Within r²SCAN on r²SCAN+rVV10 geometries, a surface Ir atom (bonded to 9 Ir, and to C of the adsorbate; 0.1 Å above the adsorbate-free surface's top heavy atom; one of 2 alike) beside intact adsorbed C2H4 on uncovered (111) face of iridium (coverage 0.98 per nm²) is found to have a ground-state QTAIM charge of Ir of 0.05 e and a final-state partial charge on Ir from Bader analysis, including the charge of the core hole of -0.12 e.